First-principles data

According to PBEsol+SOC, the (110) surface of zinc-blende GaP (F-43m) (7.8 Å film) has an electron affinity of 4.19 eV. Experiment gives it an electron affinity of 3.45 eV (single crystal, (110) face, cleaved surface, approximate preliminary value, photoemission). According to revPBE+D3, a sheet of InAlS3 (Cm) (2 layers) (remark: doubtful) has an electron affinity of 5.24 eV. According to PBEsol, a (010) surface slab of BaSnS2 (thickness ~12 Å, Sr replacing the outermost Ba atoms) has an electron affinity of 2.41 eV. At the PBEsol level, a (11-20)-oriented surface of trigonal InGaAsSb (P3m1, no. 156) (film 8.6 angstroms in thickness) shows an electron affinity of 3.86 eV. At the r2SCAN level, the (11-20) surface of Ga3PAsSb (P3m1) (8.0 Å film) shows an electron affinity of 4.01 eV. According to PBE, the (11-20) surface of MgZnO2 (P3m1) (9.9 Å film) has an electron affinity of 3.67 eV. According to PBE, a (110)-oriented surface of B3 AlP (film 3.9 angstroms in thickness) has an electron affinity of 3.60 eV. At the PBEsol level, a (100)-oriented surface of anhydrite II (CaSO4) (film 3.5 angstroms in thickness) shows an electron affinity of 1.97 eV. According to HSE06@PBE, a (11-20)-oriented surface of rhombohedral InGaPAs (R3m, no. 160) (film 8.3 angstroms in thickness) has an electron affinity of 3.69 eV. According to LAK, a (010)-oriented surface of orthorhombic AgCuS (Cmcm, no. 63) (film 6.8 angstroms in thickness) has an electron affinity of 4.05 eV. At the BLYP level, a (11-20)-oriented surface of rhombohedral ordered Ge0.25Si0.75 (R3m, no. 160) (H-terminated 3.9 Å slab) shows an electron affinity of 2.56 eV. According to PBEsol, a (11-20)-oriented surface of rhombohedral AgCrS2 (R3m, no. 160) (film 6.9 angstroms in thickness) has an electron affinity of 4.72 eV. According to vdW-DF-C09, a (001)-oriented surface of rutile HfO2 (P42/mnm, no. 136) (film 8.0 angstroms in thickness) has an electron affinity of 1.82 eV. Experimentally, HfO2 (phase not stated) has an electron affinity of 2.7 eV. At the HSE06@PBE level, a (11-20)-oriented surface of rhombohedral GaAlO3 (R-3, no. 148) (film 4.9 angstroms in thickness) shows an electron affinity of 4.49 eV. According to PBE+D3(BJ), a sheet of skippenite (Bi2Se2Te) (R-3m) (1 layer) has an electron affinity of 4.72 eV. At the r2SCAN level, the (010) surface of In4AlSb5 (Cm) (6.9 Å film) shows an electron affinity of 4.44 eV. At the PBE+D3(BJ) level, a 2D sheet of hexagonal As2Si3O9 (P63/m, no. 176) (2 ML) shows an electron affinity of 1.50 eV. At the r2SCAN level, a (100)-oriented surface of orthorhombic HInO2 (Pmn21, no. 31) (film 9.9 angstroms in thickness) shows an electron affinity of 4.57 eV. According to PBEsol, a (11-20)-oriented surface of trigonal SnSi2Ge3 (P3m1, no. 156) (H-terminated 6.1 Å slab) has an electron affinity of 3.29 eV. According to PBEsol, a (10-10)-oriented surface of wurtzite ZnS (film 13.3 angstroms in thickness) has an electron affinity of 3.96 eV. When ZnS (phase not stated) is measured, the electron affinity is 3.8 eV. At the HSEsol level, a (110)-oriented surface of c-BN (film 3.8 angstroms in thickness) shows an electron affinity of 5.40 eV. In experiments on BN (cubic, F-43m), the electron affinity is -0.3 eV. At the vdW-DF-C09 level, the (100) surface of Sn2Ge3 (C2/m) (12.5 Å film, hydrogen-capped) shows an electron affinity of 4.31 eV. At the LDA level, a (110)-oriented surface of zincblende Si0.5Ge0.5 (H-terminated 9.9 Å slab) shows an electron affinity of 3.24 eV. At the HSE06 level, a 2D sheet of PbSiCTe (remark: doubtful) shows an electron affinity of 3.56 eV. At the PW91 level, a (001)-oriented surface of orthorhombic Mg2ZnO3 (Immm, no. 71) (film 4.5 angstroms in thickness) shows an electron affinity of 3.21 eV. According to PBE, a (001) film of BaAgO2 (about 9 Å thick (on the ordered crystal's own axes), with Mg for the outermost Ba) has an electron affinity of 4.52 eV. At the PBEsol level, a (110)-oriented surface of zincblende MgSe (film 10.5 angstroms in thickness) shows an electron affinity of 3.53 eV. At the PBEsol level, the (100) surface of TiO2(B) (C2/m) (17.5 Å film) shows an electron affinity of 4.73 eV. In the lab, TiO2 (phase not stated) shows an electron affinity of 4.1 eV (from conduction band minimum versus vacuum). According to HSE06@PBE, the (11-20) surface of CdHgS2 (R3m) (8.3 Å film) has an electron affinity of 4.39 eV. At the WC level, a 2D sheet of rhombohedral SnBiSbTe4 (R3m, no. 160) (2 ML) (remark: doubtful) shows an electron affinity of 4.43 eV. According to PBE+D3, a sheet of 10H-PbI2 (P3m1) (1 layer) has an electron affinity of 3.82 eV. According to HSE06@PBE, a (0001) surface slab of CaMg2Sb2 (thickness ~8 Å, Zn replacing the outermost Mg atoms) has an electron affinity of 4.47 eV.